First-principles data

Si0.5Ge0.5(100) (2×1) reconstruction with one H on each atom of the dimers, etch step (*Ge)(*GeH)(*Si)SiH + H2O(g) → (*Ge)(*Si)SiH(OH) + *GeH2 (H2O breaking the Si-Ge dimer bond), at a site where one Si atom starts bonded to H at 1.49, Si at 2.36, Ge at 2.40, Ge at 2.45 Å, 1.22 nm² cell
functional: RPBE//r²SCAN+rVV10
remark: r2SCAN+rVV10 missed its lab check on barriers; one random arrangement of the alloy
Ea from the adsorbed state: 1.21 eV
TS energy relative to separated reactants: 1.30 eV
activation energy of the reverse reaction: 1.50 eV
effective barrier, defined as the largest rise from any state to a later state: 1.30 eV

clean Co(0001) surface, reaction Ru(C6H6)(chd) → Ru(chd)* + C6H6* (Ru(C6H6)(chd) = (benzene)(1,3-cyclohexadiene)ruthenium), 0.84 nm² cell
functional: r²SCAN+rVV10
remark: this method missed its lab check on barriers; a higher saddle may lie on the way; crowded by its periodic images; the adsorbed molecule has a nearly broken bond; the saddle may be that of another motion
activation barrier relative to the adsorbed state: 0.79 eV

amorphous silicon nitride with excess silicon and 13 at.% incorporated H (SiN:H, simulated as Si52N56H16), reaction Si-H + H2O → Si-OH + H2 of one molecule with one Si-H bond, at the bond with the lowest transition state found
functional: PBE0-D3(BJ) on r²SCAN+rVV10 geometries
remark: barely checked against measurements; the glass is a bond-switching model; probably about 0.2 eV too low, to judge by coupled cluster on molecules
barrier height from the molecule's lowest-energy configuration adjacent to the bond: 0.72 eV

α-cristobalite SiO2(101) with 4.9 single silanols per nm², etch step (*O)3SiBr + H2O(g) → (*O)2SiBr(OH) + *OH (H2O breaking the Si-O back bond), 1.63 nm² cell
functional: r²SCAN+rVV10
remark: this method missed its lab check on barriers; a lower path may exist
Ea (from the adsorbed state): 1.86 eV
barrier height relative to the separated reactants: 1.21 eV
reverse barrier height: 0.28 eV

otherwise H-passivated Si(001)-(2 × 1) surface, reaction F* + H* → HF(g) (recombinative desorption) at the two atoms of one dimer (Si-F and Si-H), 2.36 nm² cell
functional: HSE06-D3(BJ)//r²SCAN+rVV10
remark: r2SCAN+rVV10 missed its lab check on barriers; the saddle may be that of another motion
Ea: 2.77 eV
Ea,rev (from adsorbed products): 0.00 eV
overall Ea (max. rise from any state to a later state, incl. desorption): 3.06 eV

clean Cu(111) surface, reaction HfCp(OMe)3 → C8H13HfO3* + H* (by C-H scission; HfCp(OMe)3 = (cyclopentadienyl)trimethoxohafnium), 0.88 nm² cell
functional: rev-vdW-DF2//r²SCAN+rVV10
remark: r2SCAN+rVV10 missed its lab check on barriers; crowded by its periodic images
activation barrier relative to the adsorbed state: 1.23 eV
TS energy relative to separated reactants: 0.41 eV

Nb(110) with 3.3×10¹⁴ cm⁻² Cl adsorbed on the terrace, etch step *NbCl2 + *Cl → NbCl3(g) (the Nb is an adatom, and takes Cl from the terrace), 1.23 nm² cell
functional: rev-vdW-DF2//r²SCAN+rVV10
remark: not checked against measurements
Ea: 0.53 eV
Ea,rev (from the adsorbed products): 0.07 eV

amorphous Si28B6P4O75 (BPSG, 3 B : 2 P : 14 Si), reaction P=O + NH3 → P(NH2)-OH of one molecule with one P=O bond, at one 1.45 Å bond picked as typical, with the attacked P bonded to O at 1.45, O at 1.56, O at 1.56 and O at 1.58 Å, and the double bond's O to 1 P
functional: PBE0-D3(BJ) on r²SCAN+rVV10 geometries
remark: barely checked against measurements; the glass is a bond-switching model; other bonds change too; probably about 0.2 eV too low, to judge by coupled cluster on molecules; includes the molecule's move from another atom, where it may react more easily
barrier height from the molecule's lowest-energy configuration adjacent to the bond: 1.49 eV

(0001) LaF3 surface, ligand transfer F* + Si(CH3)4 → CH3* + SiF(CH3)3, which hands CH3 to a top La atom (originally bonded to 9 F), 1.33 nm² cell
functional: HSE06-D3(BJ)//r²SCAN+rVV10
remark: r2SCAN+rVV10 missed its lab check on barriers
Ea from the adsorbed state: 2.13 eV
TS energy relative to separated reactants: 1.53 eV

NH2/NH-terminated β-Si3N4(0001) (6.0 NH2 nm⁻², 6.0 NH nm⁻²), reaction N-H* + SiMe2(NMe2)2 → N-SiMe2(NMe2)* + HNMe2 (first ligand exchange), 1.50 nm² cell
functional: HSE06-D3(BJ)//r²SCAN+rVV10
remark: r2SCAN+rVV10 missed its lab check on barriers
Ea from the adsorbed state: 1.73 eV
transition state energy with respect to the isolated reactants: 1.07 eV
activation energy of the reverse reaction starting from the adsorbed products: 1.94 eV
effective energy barrier including the desorption step (largest climb from any state to any later state): 1.73 eV

clean (001) surface of C54-type TiSi2, reaction Ru(cymene)(chd) → Ru(chd)* + cymene* (Ru(cymene)(chd) = (1,3-cyclohexadiene)(p-cymene)ruthenium), 1.57 nm² cell
functional: rev-vdW-DF2//r²SCAN+rVV10
remark: r2SCAN+rVV10 missed its lab check on barriers; a higher saddle may lie on the way; a lower path may exist; its electronic state is in doubt; other bonds change too; the adsorbed molecule has a nearly broken bond; the saddle covers only part of the step; the saddle may be that of another motion; the slab has a lower form
activation barrier relative to the adsorbed state: 0.80 eV

bare Si(001)-2×1 surface, reaction BH3(g) → BH2* + H* (dissociative adsorption; BH2 goes to the C atom and H to the Si atom) at the two atoms of one dimer (bare Si and bare C), 2.36 nm² cell
functional: r²SCAN+rVV10
remark: this method missed its lab check on barriers; a lower path may exist; no saddle was found
energy barrier measured from the start of the path: 0.00 eV

fluorinated anatase TiO2(101), with 5.2 terminal F and 5.2 bridging F per nm², etch step *TiF2 + HCl(g) → *TiF2-Cl + H (on 1 F) (HCl splitting its H-Cl bond), 1.16 nm² cell
functional: RPBE//r²SCAN+rVV10
remark: not checked against measurements
Ea (from the adsorbed state): 1.38 eV
barrier height relative to the separated reactants: 1.45 eV
overall Ea (max. rise from any state to a later state): 1.45 eV

NH2/NH3-terminated AlN(0001), with NH2 on 3/4 and NH3 on 1/4 of the topmost Al atoms, reaction N-H* + HfCp(OMe)3 → N-Hf(OMe)3* + CpH (HfCp(OMe)3 = (cyclopentadienyl)trimethoxohafnium), 1.00 nm² cell
functional: HSE06-D3(BJ)//r²SCAN+rVV10
remark: r2SCAN+rVV10 missed its lab check on barriers; a lower path may exist; the polar slab has an unscreened field
activation barrier relative to the adsorbed state: 1.88 eV
TS energy relative to separated reactants: 1.08 eV

amorphous SiO2 containing one OH for every six silicon atoms (simulated as Si36O75H6), reaction Si-OH + HF → Si-F + H2O of one molecule with one Si-OH bond, at one 1.62 Å bond picked for a low transition state, with the attacked Si bonded to 4 O, and the leaving O to 1 H and 1 Si at an angle of 122° to the bond
functional: rev-vdW-DF2 on r²SCAN+rVV10 geometries
remark: barely checked against measurements; the glass is a bond-switching model; probably about 0.2 eV too low, to judge by coupled cluster on molecules; the highest of 2 saddles
barrier height from the molecule's lowest-energy configuration adjacent to the bond: 0.87 eV

amorphous Ta2O5 with 4.7 OH per nm², reaction O-Hf(C5H5)(NMe2)2* + H2O → O-Hf(C5H5)(NMe2)(OH)* + HNMe2 (co-reactant's ligand exchange; following O-H* + HfCp(NMe2)3 → O-Hf(C5H5)(NMe2)2* + HNMe2; the grafted Hf is bonded to one O of the surface), 1.27 nm² cell
functional: RPBE//r²SCAN+rVV10
remark: r2SCAN+rVV10 missed its lab check on barriers; a higher saddle may lie on the way; a lower path may exist; one patch of a glass that a learned potential made; the barrier may be largely the molecule's release from another site
Ea from the adsorbed state: 0.55 eV
transition state energy with respect to the isolated reactants: 0.44 eV

InP(100)-(2×2), ending in P dimers with one H each, etch step *In + *PH + HF(g) + HF(g) → *In-F + *PH-H + HF(g) (HF splitting its H-F bond over In and PH, with a second HF as the proton's relay), 1.39 nm² cell
functional: ωB97M-V//r²SCAN+rVV10
remark: not checked against measurements
Ea from the adsorbed state: 0.85 eV
TS energy relative to separated reactants: -0.06 eV
reverse barrier height referenced to an intermediate: 1.00 eV

clean Ru(0001) surface, reaction MoCl5 → MoCl4* + Cl* at a full inhibitor layer of butylphosphonic acid (bound by BuPO3H2 → PC4H10O3* + ½ H2; 5.7 per nm²), 1.57 nm² cell
functional: r²SCAN+rVV10
remark: not checked against measurements; from a constrained structure, not a true saddle; the adsorbed precursor is ionized, so this holds only at about one per cell; the inhibitors move aside, over an unknown barrier; the reference layer relaxed to a lower form
activation barrier relative to the adsorbed state: 5.47 eV

amorphous InGaZnO4 slab with an areal density of 6.9 OH per nm², etch step *Ga + *OH + HF(g) + NH3(g) → *Ga-F + H2O(g) + NH3(g) (HF turning OH into H2O, with NH3 as the proton's relay, with its F going to Ga), 1.16 nm² cell
functional: rev-vdW-DF2//r²SCAN+rVV10
remark: not checked against measurements; a higher saddle may lie on the way; one patch of a glass that a learned potential made; the saddle covers only a later part of the step; the surface is metastable, as it has a lower form
energy barrier from the start of the reaction path: 0.25 eV
TS energy relative to separated reactants: -1.56 eV
overall activation barrier including product desorption (maximum energy increase from any state to a subsequent one): 1.45 eV

hydroxylated monoclinic HfO2(001) with 7.6 bridging OH/nm², reaction O-Hf(C5H5)(NMe2)2* + H2O → O-Hf(C5H5)(NMe2)(OH)* + HNMe2 (co-reactant's ligand exchange; following O-H* + HfCp(NMe2)3 → O-Hf(C5H5)(NMe2)2* + HNMe2; the grafted Hf is bonded to two O and one OH of the surface), 1.06 nm² cell
functional: ωB97M-V//r²SCAN+rVV10
remark: r2SCAN+rVV10 missed its lab check on barriers; a higher saddle may lie on the way; the barrier may be largely the molecule's release from another site
Ea from the adsorbed state: 0.87 eV
transition state energy with respect to the isolated reactants: -0.08 eV
activation energy of the reverse reaction starting from the adsorbed products: 1.21 eV
effective energy barrier including the desorption step (largest climb from any state to any later state): 0.91 eV

amorphous Al2O3 with 7.2 OH per nm², reaction O-H* + CoCp2 → O-Co(C5H5)* + CpH (CoCp2 = bis(cyclopentadienyl)cobalt), 1.11 nm² cell
functional: rev-vdW-DF2//r²SCAN+rVV10
remark: r2SCAN+rVV10 missed its lab check on barriers; a spin crossing wasn't calculated; one patch of a glass that a learned potential made; the slab has a lower form
activation barrier relative to the adsorbed state: 1.34 eV
TS energy relative to separated reactants: 0.57 eV

Si2N2O glass, reaction Si-N + H2 → Si-H + H-N of one molecule with one Si-N bond, at the bond with the lowest transition state found
functional: r²SCAN+rVV10
remark: barely checked against measurements; a learned potential made the glass; probably about 0.2 eV too low, to judge by coupled cluster on molecules
barrier height from the molecule's lowest-energy configuration adjacent to the bond: 0.55 eV

otherwise clean In0.5Ga0.5As(110), reaction CH3* + H* → CH4(g) (recombinative desorption) at two bonded surface atoms (Ga-CH3 and As-H), 1.46 nm² cell
functional: rev-vdW-DF2//r²SCAN+rVV10
remark: r2SCAN+rVV10 missed its lab check on barriers; a higher saddle may lie on the way; one random arrangement of the alloy
Ea: 1.40 eV
activation energy of the reverse reaction starting from the adsorbed products: 1.89 eV

Al0.25Ga0.75N (0001) face covered with adsorbed hydrogen, reaction Mg(C5H5)2(g) + H* → MgC5H5* + C5H6(g) (exchange with a surface group; the molecule's C atom bonds to the surface group's H atom, and the rest of the molecule stays on the surface) at a surface Ga atom, H on three top atoms in four, 1.04 nm² cell
functional: rev-vdW-DF2//r²SCAN+rVV10
remark: not checked against measurements; a higher saddle may lie on the way; a lower path may exist; crowded by its periodic images; one random arrangement of the alloy; other bonds change too
energy barrier measured from the start of the path: 0.93 eV
transition state energy with respect to the isolated reactants: -0.04 eV
activation energy of the reverse reaction starting from the adsorbed products: 0.16 eV

amorphous SiOₓ with x = 1.5 (modelled as Si44O66), reaction Si-O + H2O → Si-OH + H-O of one molecule with one Si-O bond, at the bond with the lowest transition state found
functional: r²SCAN+rVV10
remark: barely checked against measurements; the glass is a bond-switching model; probably about 0.2 eV too low, to judge by coupled cluster on molecules
barrier height from the molecule's lowest-energy configuration adjacent to the bond: 0.88 eV

otherwise clean Si(001)-2×1, with one As atom as the first atom's partner in its dimer, reaction H* + H* → H2(g) (recombinative desorption) at neighbouring atoms of two dimers in one row (Si-H and Si-H), 2.36 nm² cell
functional: rev-vdW-DF2//r²SCAN+rVV10
remark: r2SCAN+rVV10 missed its lab check on barriers; a bare dimer is flat rather than buckled in some state
Ea: 2.00 eV
activation energy of the reverse reaction starting from the adsorbed products: 0.01 eV

bare Mo(110), reaction [C4H4N]* + MoCl5 → Cl* + [C4H4N]MoCl4* at a full inhibitor layer of pyrrole (bound by pyrrole → C4H4N* + ½ H2; 4.6 per nm²), 1.54 nm² cell
functional: r²SCAN+rVV10
remark: not checked against measurements; an unconfirmed saddle; the adsorbed precursor is ionized, so this holds only at about one per cell
activation barrier relative to the adsorbed state: 1.47 eV

otherwise clean Si0.75Ge0.25(001)-2×1 with its in-plane lattice constant fixed to that of Si (strain −1.0%), reaction H* + H* → H2(g) (recombinative desorption) at neighbouring atoms of two dimers in one row (Si-H and Ge-H), 2.36 nm² cell
functional: RPBE//r²SCAN+rVV10
remark: r2SCAN+rVV10 missed its lab check on barriers; one random arrangement of the alloy
Ea: 1.45 eV
activation energy of the reverse reaction starting from the adsorbed products: 0.61 eV

clean TiN(100), reaction aniline → C6H6N* + H* (by C-H scission, with the H going to the surface's N), 1.16 nm² cell
functional: optB88-vdW//r²SCAN+rVV10
remark: r2SCAN+rVV10 missed its lab check on barriers
activation barrier relative to the adsorbed state: 1.57 eV
TS energy relative to separated reactants: 0.26 eV

hydroxylated monoclinic ZrO2(-111), with 4.5 bridging OH per nm², reaction C5H7O2* + H2 → Hacac + H* at a full inhibitor layer of acetylacetone (enol) (bound by Hacac + OH* → C5H7O2* + H2O; 3.0 per nm²), 1.33 nm² cell
functional: HSE06-D3(BJ)//r²SCAN+rVV10
remark: r2SCAN+rVV10 missed its lab check on layers' densities and losses
activation barrier relative to the adsorbed state: 2.20 eV
TS energy relative to separated reactants: 2.16 eV
final-state energy with products adsorbed, relative to reactants at infinite separation: 1.95 eV
overall reaction energy, separated reactants to separated products: 2.65 eV
desorption energy of the gaseous by-product: 0.71 eV

clean W(110) surface, reaction HfCp(OMe)3 → HfC8H12O3* + H* + H* (in which further bonds part too; HfCp(OMe)3 = (cyclopentadienyl)trimethoxohafnium), 1.13 nm² cell
functional: r²SCAN+rVV10
remark: this method missed its lab check on barriers
activation barrier relative to the adsorbed state: 0.56 eV
TS energy relative to separated reactants: -3.29 eV

H-terminated Ge(001)-(2×1) except at the reaction site, reaction SiH3CH3(g) → SiH3* + CH3* (dissociative adsorption) at the two atoms of one dimer (bare Ge and bare Ge), 2.56 nm² cell
functional: HSE06-D3(BJ)//r²SCAN+rVV10
remark: r2SCAN+rVV10 missed its lab check on barriers
Ea from the adsorbed state: 1.55 eV
transition state energy with respect to the isolated reactants: 0.94 eV
activation energy of the reverse reaction: 2.65 eV
energetic span of the reaction path (largest rise from any state to a later one): 1.55 eV